compound, space group, system, theory, remark, result
Mo2O8Zr, C2/c, +2% [100] uniaxial strain, HSE06@PBE, -, calculated band gap 4.60 eV
ordered Zr0.25Hf0.25Ti0.5O2, P-1, biaxially strained by +2% in the (001) plane, GGA-PBE, -, "hole mass (harmonic mean over directions) 4.553 m_e; energy relative to the unstrained cell 8.810 meV/atom; mean in-plane stress, positive in tension 6.119 GPa"
C3Ta2Zr, P-3m1, -, r²SCAN, -, density of states within about 0.2 eV of the Fermi level 0.270 states/eV per atom
MoNbSe4, P-6m2, at 6 GPa, GFN1-xTB (tight binding), -, density of states within about 0.2 eV of the Fermi level 0.772 states/eV per atom
Ru3Ta, Pm-3m, +1% [110] uniaxial strain, vdW-DF-C09, -, volume 14.5 Å³ per atom
Pt7NiGe4Si4, Pm, +1.5% biaxial strain in the (001) plane, GGA-PBE, -, longest distance from Ge to its first shell of neighbours 3.027 Å; strain normal to the (001) plane -1.555 %
C2GeSi2, R3m, under 3 GPa pressure, DFT-LDA, -, volume 11.8 Å³ per atom
ordered Ge0.5Si0.5O2, C2/m, -, PBE+D3(BJ), -, calculated band gap 3.00 eV
ZrGeO4, R-3m, -, r²SCAN, -, lattice constant a 6.034 Å; lattice constant c 29.27 Å; density 2.460 g/cm³; mean distance to the nearest neighbour 1.787 Å; shortest distance from O to its first shell of neighbours 1.725 Å; longest distance from O to its first shell of neighbours 1.954 Å
BiCsF4, R-3m, -, DFT-LDA, -, hole mass (harmonic mean over directions) 1.681 m_e; shear modulus (Hill average) 22.50 GPa; Young's modulus (Hill average) 60.20 GPa; elastic constant C11 97.12 GPa; elastic constant C12 54.45 GPa
cubic Br3CsPb, Pm-3m, under 2 GPa pressure, r²SCAN, -, calculated smallest direct gap 1.681 eV
PW, P-6m2, -, GGA-PBEsol, without LO-TO splitting, highest zone-center phonon frequency 405 cm⁻¹
C4NbTa2Ti, P2/m, biaxially strained by -0.75% in the (001) plane, r²SCAN, -, longest distance from Ta to its first shell of neighbours 2.225 Å; strain normal to the (001) plane 0.488 %
trigonal Se, -, biaxially strained by -2% in the (0001) plane, r²SCAN+D3(BJ), -, "energy relative to the unstrained cell 2.659 meV/atom; mean in-plane stress, positive in tension -0.479 GPa"
NbP, I41md, biaxially strained by -0.8% in the (100) plane, GGA-PBEsol, -, "energy relative to the unstrained cell 2.046 meV/atom; mean in-plane stress, positive in tension -2.590 GPa"
ordered Mg0.8Cd0.2O, I4/m, -, MACE-MPA-0 (machine-learned potential), -, lowest optical phonon at the zone centre (negative if imaginary) 152.4 cm⁻¹